compound & space group & functional & computed least direct gap [eV] & computed band gap with spin-orbit coupling [eV] \\
\hline
Na$_{3}$Sr$_{2}$SbO$_{6}$ & C2/m & hybrid DFT (HSE06) & 4.03 & 4.02 \\
Ga$_{2}$GeS & Pna2$_{1}$ & hybrid DFT (HSE06) & 1.64 & 1.61 \\